DFT results

PBE run on ordered PbZr0.5Ti0.5O3 in #25, sheared by +4.5% between the [001] and [100] axes finished: mean distance to the nearest neighbour = 2.021 Å, shortest distance from Zr to its first shell of neighbours = 1.964 Å, longest distance from Zr to its first shell of neighbours = 2.126 Å
PBE run on silver indium telluride in #115, sheared by +1.2% between the [001] and [110] axes finished: mean distance to the nearest neighbour = 2.808 Å, shortest distance from In to its first shell of neighbours = 2.856 Å, longest distance from In to its first shell of neighbours = 2.862 Å
PBEsol run on Ba2Sb2Zn in #72, with the lattice vectors of Ba2ZnBi2 finished: mean distance to the nearest neighbour = 3.015 Å, mean distance from the Sb site to its 2 nearest neighbours = 2.785 Å
r²SCAN run on GeO8Sn2Zn2 in #12, with the lattice vectors of Cd2Sn2GeO8 finished: mean distance to the nearest neighbour = 1.996 Å, mean distance from the Zn site to its 4 nearest neighbours = 2.035 Å
PBE run on TaIrCo2 in P4/mmm, +2.25% shear strain between [110] and [001] finished: mean distance to the nearest neighbour = 2.622 Å, shortest distance from Ta to its first shell of neighbours = 2.622 Å, longest distance from Ta to its first shell of neighbours = 2.664 Å
PBE+D3(BJ) run on Hf2Se3Te3Zr in #156, ε_biax = +1% in the (0001) plane, all other strains zero finished: mean distance to the nearest neighbour = 2.748 Å, shortest distance from Te to its first shell of neighbours = 2.890 Å, longest distance from Te to its first shell of neighbours = 2.909 Å
PBEsol run on MoW6 in #69, ε_biax = +2% in the (010) plane, all other strains zero finished: mean distance to the nearest neighbour = 2.748 Å, shortest distance from W to its first shell of neighbours = 2.748 Å, longest distance from W to its first shell of neighbours = 2.790 Å
PBE run on GeZnO2 in P3m1, on the lattice of CdZnO2 finished: mean distance to the nearest neighbour = 2.054 Å, mean distance from the Ge site to its 4 nearest neighbours = 2.220 Å
PBE run on NbO4Ti in #119, ε_biax = +1.6% in the (001) plane, all other strains zero finished: mean distance to the nearest neighbour = 2.027 Å, shortest distance from Nb to its first shell of neighbours = 2.019 Å, longest distance from Nb to its first shell of neighbours = 2.034 Å
PBEsol run on Ge2NiRu in #123, with the lattice vectors of RuNiSi2 finished: mean distance to the nearest neighbour = 2.461 Å, mean distance from the Ge site to its 14 nearest neighbours = 2.646 Å
r²SCAN run on MoPtSe2Te2, two-dimensional structure, with the lattice vectors of ZrPtSe2Te2 finished: mean distance to the nearest neighbour = 2.579 Å, height between the outermost atoms = 3.104 Å, mean distance from the Mo site to its 8 nearest neighbours = 2.870 Å
PBEsol run on Cd2Li2NP in #160, with the lattice vectors of Li2Mg2NP finished: mean distance to the nearest neighbour = 2.254 Å, mean distance from the Cd site to its first shell of neighbours = 2.510 Å
PBEsol run on tungsten mononitride in #186, [0001] axis strained by +2%, remaining dimensions unchanged finished: mean distance to the nearest neighbour = 2.167 Å, shortest distance from W to its first shell of neighbours = 2.158 Å, longest distance from W to its first shell of neighbours = 2.242 Å
PBEsol run on titania in #225, with the lattice vectors of ZrO2 finished: mean distance to the nearest neighbour = 2.193 Å, mean distance from the Ti site to its 8 nearest neighbours = 2.193 Å
PBE+D3(BJ) run on VPtS2Se2 in P3m1, on the lattice of SnPtS2Se2 finished: mean distance to the nearest neighbour = 2.471 Å, mean distance from the V site to its 6 nearest neighbours = 2.513 Å
PBEsol run on Si4Ta3Zr in #25 (remark: doubtful) finished: mean distance to the nearest neighbour = 2.642 Å, lattice constant b = 7.891 Å, lattice constant c = 4.821 Å, mean distance from the Ta site to its 12 nearest neighbours = 2.881 Å
PBE run on Al2GaLuO6 in #146, ε_biax = +2.4% in the (10-10) plane, all other strains zero finished: mean distance to the nearest neighbour = 1.946 Å, shortest distance from Al to its first shell of neighbours = 1.881 Å, longest distance from Al to its first shell of neighbours = 2.092 Å
PBEsol run on Ba3Nb2O9Pb in #194, ε_biax = +1% in the (0001) plane, all other strains zero finished: mean distance to the nearest neighbour = 2.160 Å, shortest distance from O to its first shell of neighbours = 1.881 Å, longest distance from O to its first shell of neighbours = 2.157 Å
r²SCAN run on ZrTi2N3 in Immm, +1% biaxial strain in the (001) plane, other dimensions held finished: mean distance to the nearest neighbour = 2.152 Å, shortest distance from Zr to its first shell of neighbours = 2.213 Å, longest distance from Zr to its first shell of neighbours = 2.246 Å
PBE run on ordered PbZr0.5Hf0.5O3 in #123, with the lattice vectors of Pb2ZrTiO6 finished: mean distance to the nearest neighbour = 2.202 Å, mean distance from the Hf site to its 6 nearest neighbours = 2.035 Å
r²SCAN run on SiO2 in P6422, +1% uniaxial strain along [11-20], other dimensions held finished: mean distance to the nearest neighbour = 1.612 Å, shortest distance from Si to its first shell of neighbours = 1.612 Å, longest distance from Si to its first shell of neighbours = 1.614 Å
PBE run on ScSi2V in #31, ε_biax = +2% in the (001) plane, all other strains zero finished: mean distance to the nearest neighbour = 2.518 Å, shortest distance from Si to its first shell of neighbours = 2.430 Å, longest distance from Si to its first shell of neighbours = 3.027 Å
PBEsol run on Al4As3Ga2Sb3 in #8, sheared by +2.25% between the [100] and [010] axes finished: mean distance to the nearest neighbour = 2.507 Å, shortest distance from Sb to its first shell of neighbours = 2.597 Å, longest distance from Sb to its first shell of neighbours = 2.666 Å
r²SCAN run on Ca3GeO in #221, with the lattice vectors of Ca3PbO finished: mean distance to the nearest neighbour = 2.624 Å, mean distance from the Ge site to its 12 nearest neighbours = 3.427 Å
rVV10 run on ZrSn3S8 in P-3m1, on the lattice of ZrSn3Se8 finished: mean distance to the nearest neighbour = 2.668 Å, mean distance from the S site to its 3 nearest neighbours = 2.668 Å
PBE run on BZO in #221, with the lattice vectors of BaTiO3 finished: mean distance to the nearest neighbour = 2.182 Å, mean distance from the Zr site to its 6 nearest neighbours = 2.015 Å
PBE run on Pt3W4 in #42, with the lattice vectors of W4Ag3 finished: mean distance to the nearest neighbour = 2.735 Å, mean distance from the Pt site to its 14 nearest neighbours = 3.007 Å
PBEsol run on CoKO2 in #67, ε_biax = +2% in the (110) plane, all other strains zero finished: mean distance to the nearest neighbour = 2.043 Å, shortest distance from Co to its first shell of neighbours = 1.742 Å, longest distance from Co to its first shell of neighbours = 1.742 Å
PBEsol run on ordered AlP0.4As0.6 in #160, with the lattice vectors of Ga5P2As3 finished: mean distance to the nearest neighbour = 2.398 Å, mean distance from the Al site to its 4 nearest neighbours = 2.412 Å
PBEsol run on CdS2Sn in #123, with the lattice vectors of SnGeS2 finished: mean distance to the nearest neighbour = 2.778 Å, mean distance from the Cd site to its 6 nearest neighbours = 2.780 Å
PBEsol run on tin(II) sulfide in #62, [001] axis strained by +2%, remaining dimensions unchanged finished: mean distance to the nearest neighbour = 2.637 Å, shortest distance from Sn to its first shell of neighbours = 2.637 Å, longest distance from Sn to its first shell of neighbours = 2.671 Å
PBE run on cubic copper(II) chromite, ε_biax = +1.5% in the (111) plane, all other strains zero finished: mean distance to the nearest neighbour = 2.002 Å, shortest distance from Cu to its first shell of neighbours = 2.037 Å, longest distance from Cu to its first shell of neighbours = 2.047 Å